First-principles data

According to r²SCAN, Ni2PdGe2 (Immm) has an electronic density of states at the Fermi level N(E_F) of 0.41 per eV per atom.

According to r²SCAN, La4Zr3O12 (P1) has a conduction-band effective mass of 2.10 m0.

According to r²SCAN, YScPtAu (P4mm) has a worst-axis resistivity scaling figure of merit ρ_0 × λ of 10.2 ×10⁻¹⁶ Ω m².

At the r²SCAN level, BaMnAgAs2 (I-4m2) shows a N_5d(E_F) of Ba in states/(eV·Ba atom) of 0.17, a N_3d(E_F) of Mn in states/(eV·Mn atom) of 0.12, a N_4d(E_F) of Ag in states/(eV·Ag atom) of 0.082, a N_4s(E_F) of As in states/(eV·As atom) of 0.010 and a N_4p(E_F) of As in states/(eV·As atom) of 0.40.

At the r²SCAN level, Mg4Pd5In (P4/mmm) shows a bare plasma frequency ω_pl of 6.94 eV, a Fermi velocity v_F (rms) of 9.11 ×10⁵ m/s, a ρ_0 × λ of 9.69 ×10⁻¹⁶ Ω m², an ω_p,min of 6.77 eV, a largest principal plasma frequency of 7.03 eV and a product of bulk resistivity and mean free path (ρ_0λ) along the optimal axis of 9.11 ×10⁻¹⁶ Ω m².

At the r²SCAN level, tetragonal VIr shows an elastic shear modulus of 137 GPa, a Young's modulus (Y) of 352 GPa, a Poisson coefficient of 0.29, a mass per unit volume of 14.7 g cm⁻³, a bulk modulus of 275 GPa and a universal anisotropic index of 0.76.

According to r2SCAN shifted to the HSE06 gap, VO(AsO4) (Pna2_1) has a refractive index along the a axis at 589 nm of 2.25, a real part of the refractive index for E ∥ b at 589 nm of 2.30 and a c-axis refractive index at 589 nm of 2.24.

At the r2SCAN+rVV10 level, Fr2Tl3Cl5 (C2/m) shows an EFG V_zz (Fr) of -2.90 ×10²¹ V/m² and a η_Q(Fr) of 0.70.

According to r2SCAN+rVV10, C4H21NO6 (P2_1/m) has a conduction-band effective mass of 0.88 m0.

At the r²SCAN level, Rb6HgF12 (R-3) shows a nearest-neighbour F–F distance of 1.97 angstrom, a nearest-neighbour bond length d(Hg–F) of 2.20 angstrom and a nearest-neighbour bond length d(Rb–F) of 2.75 angstrom.

According to r²SCAN, Fe3CoAs8 (P2/m) has a ⟨q_Bader⟩(Fe) of 0.34 e, a ⟨q_Bader⟩(Co) of 0.21 e and a ⟨q_Bader⟩(As) of -0.15 e.

According to r²SCAN, Mg2Ag8Au (C2/m) has an ε_2 at 0.5 eV excluding the intraband (Drude) term of 112, an ε_2 at 0.75 eV excluding the intraband (Drude) term of 48, an ε_2 at 1 eV excluding the intraband (Drude) term of 18, an ε_2 at 1.25 eV excluding the intraband (Drude) term of 8.7, an ε_2 at 1.5 eV excluding the intraband (Drude) term of 5.1 and an ε_2 at 2 eV excluding the intraband (Drude) term of 2.7.